DFT results

With the study of adsorption in BEEF-vdW (on RPBE's structures), we obtain for a (111)-oriented Al<sub>8</sub>Ir<sub>5</sub> surface (Pm-3m, no. 221) (slab: large) a σ<sub>BEEF</sub>-vdW(ΔE<sub>ads</sub>(F)) of 0.23 eV.